First-principles data

a-InGaZnO4, In atom (neighbours O at 2.11, 2.16, 2.22 and 2.27 Å; nearest metal In at 3.14 Å; 2.07 Å from the defect) with the most spin in its sphere at an O vacancy (charge +1; the missing O was bonded to 2 In and 2 Zn; nearest metals In at 2.1 Å, Zn at 2.4 Å, In at 2.4 Å, Zn at 2.8 Å and Zn at 3.8 Å) / r2SCAN (remark: not checked against measurements; a learned potential made the glass; it may ionize in a larger cell; this method's Ga and In couplings were 30 to 70% too small in two measured radicals; the isotropic part lacks core polarization; this form is never the stable one in HSE06) / A_iso(¹¹⁵In) 4211 MHz / smallest-magnitude principal value of the ¹¹⁵In hyperfine tensor 4168 MHz / principal hyperfine parameter A_ii of ¹¹⁵In (second largest in magnitude) 4169 MHz / A_max(¹¹⁵In) (hyperfine principal value of largest magnitude) 4297 MHz